Relaxed structures from a DFT study of the aqueous cleavage of the Si-Ge bond of SiH(GeH3)2-GeH3 (a cluster model of SiGe) by F⁻ with NH4⁺; 3 further explicit waters, its parts already together

They can include metastable forms and fragments. Learned potentials proposed many of the starting structures.

The reactants' complex (1 F, 3 Ge, 20 H, 1 N, 3 O and 1 Si atoms, singlet), relaxed in B3LYP-D4 in a continuum of water:
29
pbc="F F F"
Ge 2.873 -0.985 -0.612
Si 1.288 0.635 0.146
Ge 0.993 0.472 2.511
Ge 2.024 2.838 -0.418
F -3.058 0.103 -0.106
N -1.918 -0.798 -2.273
O -0.655 -2.936 -0.873
O -2.198 2.392 0.811
O -2.021 -1.86 1.237
H 2.401 -2.42 -0.287
H 4.237 -0.769 0.076
H 3.082 -0.887 -2.138
H -0.012 0.38 -0.522
H 2.332 0.721 3.236
H 0.483 -0.927 2.924
H -0.025 1.517 3.018
H 1.022 3.901 0.081
H 2.178 3 -1.945
H 3.392 3.126 0.234
H -2.424 -0.368 -1.435
H -1.287 -0.11 -2.696
H -1.365 -1.611 -1.923
H -2.591 -1.112 -2.978
H -1.076 -2.595 -0.043
H 0.299 -2.838 -0.731
H -1.604 2.181 1.547
H -2.511 1.509 0.475
H -2.43 -1.072 0.778
H -1.429 -1.489 1.909

The products' complex (1 F, 3 Ge, 20 H, 1 N, 3 O and 1 Si atoms, singlet), relaxed in B3LYP-D4 in a continuum of water:
29
pbc="F F F"
Ge -1.749 -1.526 -2.554
Si -2.271 -0.887 -0.296
Ge -2.627 1.436 0.199
Ge 3.198 -1.572 0.467
F -4.03 -0.984 -0.663
N 0.535 0.62 2.288
O 0.906 1.059 -1.383
O -0.475 -0.715 0.122
O 1.94 2.496 0.695
H -1.519 -0.282 -3.454
H -0.438 -2.351 -2.66
H -2.846 -2.358 -3.269
H -2.451 -1.947 0.737
H -1.385 2.241 0.655
H -3.192 2.184 -1.036
H -3.694 1.629 1.31
H 3.551 -0.108 0.159
H 4.481 -2.423 0.456
H 2.222 -2.105 -0.596
H 1.111 1.369 1.84
H 0.09 0.053 1.511
H -0.188 1.041 2.878
H 1.134 0.018 2.861
H 2.542 -1.661 1.855
H 0.245 1.548 -1.894
H 0.016 -1.549 0.053
H 0.383 0.392 -0.86
H 1.612 2.035 -0.121
H 2.897 2.346 0.698

An intermediate (1 F, 3 Ge, 20 H, 1 N, 3 O and 1 Si atoms, singlet), relaxed in B3LYP-D4 in a continuum of water:
29
pbc="F F F"
Ge -1.742 -0.018 -1.713
Si 0.286 1.013 -0.978
Ge 0.573 3.319 -1.538
Ge -1.859 1.904 1.715
F 1.461 0.236 -1.926
N -0.549 -1.435 2.136
O 2.161 -2.15 -0.664
O -0.412 -3.089 -0.167
O 2.292 -1.361 2.011
H -1.451 -1.178 -2.693
H -2.56 -0.58 -0.534
H -2.615 1.02 -2.448
H 0.771 0.621 0.362
H 1.607 3.493 -2.677
H -0.765 3.923 -2.011
H 1.064 4.127 -0.32
H -1.137 1.965 0.244
H -3.211 2.538 1.129
H -1.243 3.326 2.134
H 0.484 -1.311 2.23
H -0.711 -1.99 1.267
H -0.916 -1.942 2.947
H -1.013 -0.504 2.077
H 2.842 -2.713 -1.063
H 2.086 -1.369 -1.247
H 0.494 -2.81 -0.431
H -0.959 -2.948 -0.954
H 2.68 -0.473 2.052
H 2.344 -1.616 1.061

An intermediate (1 F, 3 Ge, 20 H, 1 N, 3 O and 1 Si atoms, singlet), relaxed in B3LYP-D4 in a continuum of water:
29
pbc="F F F"
Ge 2.094 -2.811 2.013
Si 0.826 -2.122 -0.101
Ge -1.261 -2.448 1.027
Ge 1.852 0.042 -0.036
F -0.038 -1.715 -1.695
N -0.07 3.4 -0.07
O -1.727 1.333 0.83
O -0.571 2.627 -2.731
O -1.712 0.322 -1.736
H 1.853 -2.014 3.342
H 3.658 -2.77 1.893
H 1.849 -4.29 2.476
H 1.487 -3.248 -0.818
H -2.535 -2.211 0.176
H -1.354 -1.488 2.24
H -1.373 -3.879 1.609
H 3.397 -0.078 -0.078
H 1.519 0.759 1.294
H 1.456 1.01 -1.178
H 0.919 3.293 0.18
H -0.194 3.255 -1.101
H -0.64 2.665 0.416
H -0.39 4.336 0.199
H -1.765 0.886 -0.05
H -1.342 0.674 1.43
H -1.024 1.788 -2.472
H -1.238 3.137 -3.215
H -2.564 0.014 -2.079
H -1.111 -0.465 -1.764
